First-principles data

Formula, Space group, Case, Theory, Remark, Result
WSi2, I4/mmm, "randomly placed W vacancies, 12.2 per 100 lattice sites, or 37% of the W sites", DFT-PBEsol, "many defects may have changed form on relaxing; a cell changed shape, which a film might not allow", calculated density 7.42 g cm⁻³; volumetric strain with respect to the ideal crystal with an equal number of sites (error bar of at least 0.5 percentage points) -3.4 %
"monoclinic (P21/c) ZrO2 with Gd on 6.25% of the cation sites, Ce on 3.12% of the cation sites and compensating vacancies on 1.56% of the O sites", -, "stress-free, one quasi-random Zr29Gd2CeO63 cell", r²SCAN+rVV10, -, theoretical density 5.992 g cm⁻³; ω_eff of the polar phonons 335 cm-1
cubic Al2Lu, Fd-3m, "vacancies created by randomly removing Al atoms, Al-site fraction 9%, overall site fraction 5.9/100", DFT-PBEsol, -, calculated density 6.62 g cm⁻³; volumetric strain with respect to the ideal crystal with an equal number of sites (error bar of at least 0.5 percentage points) -1.2 %
hexagonal tantalum disilicide, P6_222, "vacancies created by randomly removing Si atoms, Si-site fraction 5%, overall site fraction 3.2/100", DFT-PBEsol, -, calculated density 9.10 g cm⁻³; volumetric strain with respect to the ideal crystal with an equal number of sites (error bar of at least 0.5 percentage points) -0.5 %
crystalline Ga(CH5N)H3 (CH5N SMILES: CN), -, "molecular solid, C2/c, 4 f.u. per primitive cell", rev-vdW-DF2, -, crystal density 1.598 g cm⁻³; cell edge length parallel to the unique axis 4.926 Å; wavenumber of the lowest-lying optical phonon at the Brillouin zone center 50 cm-1
solid Y(C5H5)3, -, "molecules joined by long bonds, space group P21/c, 8 formula units per primitive cell, hypothetical packing copied from the Ho analogue", rev-vdW-DF2, -, crystal density 1.670 g cm⁻³; cell edge length parallel to the unique axis 14.078 Å
"orthorhombic Pca2₁ HfO2 with Si on 12.5% of cation sites, the dopants ordered in consecutive neighbouring cation planes perpendicular to the polar phase's a axis", -, "no external stress, supercell composition Hf28Si4O64", r²SCAN+rVV10, -, theoretical density 9.853 g cm⁻³; ω_eff of the polar phonons 308 cm-1
monoclinic (P21/c) Hf0.5Zr0.5O2 with Ga on 12.5% of the cation sites and Nb on 12.5% of the cation sites, -, "stress-free, one quasi-random Hf12Zr12Ga4Nb4O64 cell", r²SCAN+rVV10, -, theoretical density 7.511 g cm⁻³; ω_eff of the polar phonons 334 cm-1
cubic copper, Fm-3m, "C atoms dispersed at random in the lattice interstices, 12.0 defects per 100 lattice sites", DFT-PBEsol, -, calculated density 8.71 g cm⁻³; volumetric strain with respect to the ideal crystal with an equal number of sites (error bar of at least 0.5 percentage points) 9.5 %
"silicon-doped ZrO2 in the polar Pca2_1 phase, Si on 6.25% of cation sites", -, "(111) epitaxial film, -1% biaxial strain, alloy modeled by one Zr30Si2O64 SQS", r²SCAN+rVV10, -, theoretical density 5.916 g cm⁻³; ω_eff of the polar phonons 291 cm-1
wurtzite AlN with Ca on 8.33% of the cation sites and Hf on 8.33% of the cation sites, -, "(0001) film at -2% biaxial strain, one quasi-random Al40Ca4Hf4N48 cell", r²SCAN+rVV10, -, theoretical density 4.157 g cm⁻³; effective frequency of polar phonons polarised perpendicular to c 641 cm-1; effective frequency of polar phonons polarised along c 567 cm-1
tetragonal (P42/nmc) ZrO2 with Mg on 9.38% of the cation sites and compensating vacancies on 4.69% of the O sites, -, "stress-free, one quasi-random Zr29Mg3O61 cell", r²SCAN+rVV10, -, theoretical density 5.808 g cm⁻³; ω_eff of the polar phonons 236 cm-1
tetragonal (P42/nmc) Hf0.5Zr0.5O2 with Zn on 3.12% of the cation sites and compensating vacancies on 1.56% of the O sites, -, "stress-free, one quasi-random Zr16Hf15ZnO63 cell", r²SCAN+rVV10, -, theoretical density 8.123 g cm⁻³; ω_eff of the polar phonons 184 cm-1
polar orthorhombic (Pca21) HfO2 with Lu on 12.5% of the cation sites and Nb on 12.5% of the cation sites, -, "stress-free, one quasi-random Hf24Lu4Nb4O64 cell", r²SCAN+rVV10, -, theoretical density 9.952 g cm⁻³; ω_eff of the polar phonons 301 cm-1
tetragonal (P42/nmc) HfO2 with La on 12.5% of the cation sites and W on 6.25% of the cation sites, -, "stress-free, one quasi-random Hf26La4W2O64 cell", r²SCAN+rVV10, "the tetragonal cell is distorted, and is tetragonal only on average", theoretical density 9.779 g cm⁻³; ω_eff of the polar phonons 227 cm-1
monoclinic ZrO2 (P21/c) alloyed with Ti at 6.25% of the metal sites, -, "film constrained in plane to the (001) net of the polar phase, biaxially strained by +3%, own lowest-energy orientation, alloy modeled by one Zr30Ti2O64 SQS", r²SCAN+rVV10, -, theoretical density 5.659 g cm⁻³; ω_eff of the polar phonons 333 cm-1
amorphous Al3V, -, melt-quenched, DFT-PBEsol, a learned potential made the glass, mass density ρ 3.53 g cm⁻³; volume change from the I4/mmm crystal with as many atoms (uncertain by 0.5 points or more) 7.6 %
monoclinic (P21/c) Hf0.5Zr0.5O2 with Lu on 6.25% of the cation sites and compensating vacancies on 1.56% of the O sites, -, "clamped to the polar phase's (001) plane at +2% biaxial strain, in its own lowest orientation, one quasi-random Hf15Zr15Lu2O63 cell", r²SCAN+rVV10, -, theoretical density 7.998 g cm⁻³; ω_eff of the polar phonons 344 cm-1
"P21/c ZrO2 with 3.12% of the cations replaced by Ba, charge-balanced by O vacancies at 1.56% site concentration", -, "film constrained in plane to the (111) net of the polar phase, biaxially strained by +2%, own lowest-energy orientation, alloy modeled by one Zr31BaO63 SQS", r²SCAN+rVV10, -, theoretical density 6.019 g cm⁻³; ω_eff of the polar phonons 333 cm-1
"P21/c Hf0.5Zr0.5O2 with 6.25% of the cations replaced by Y, charge-balanced by O vacancies at 1.56% site concentration", -, "film constrained in plane to the (001) net of the polar phase, biaxially strained by -2%, own lowest-energy orientation, alloy modeled by one Hf15Zr15Y2O63 SQS", r²SCAN+rVV10, -, theoretical density 7.970 g cm⁻³; ω_eff of the polar phonons 363 cm-1
La/Nb co-doped tetragonal HfO2 (P42/nmc) with 12.5% La and 12.5% Nb on the cation sites, -, "zero pressure, one Hf24La4Nb4O64 SQS", r²SCAN+rVV10, "the tetragonal cell is distorted, and is tetragonal only on average", theoretical density 9.393 g cm⁻³; ω_eff of the polar phonons 210 cm-1
solid Ru(C5H7O3)3 (C5H7O3 has SMILES COC(=O)C=C(C)[O-]), -, "molecular crystal, space group P-1, Z = 2 in the primitive cell, hypothetical structure based on the Al analogue", rev-vdW-DF2, -, crystal density 1.644 g cm⁻³
monoclinic (P21/c) ZrO2 with La on 12.5% of the cation sites and compensating vacancies on 3.12% of the O sites, -, "stress-free, one quasi-random Zr28La4O62 cell", r²SCAN+rVV10, -, theoretical density 5.849 g cm⁻³; ω_eff of the polar phonons 321 cm-1
RhAl, Pm-3m, "randomly placed Cu atoms on Al sites, 11.8 per 100 lattice sites, or 24% of the Al sites", DFT-PBEsol, -, calculated density 8.88 g cm⁻³; volumetric strain with respect to the ideal crystal with an equal number of sites (error bar of at least 0.5 percentage points) -1.2 %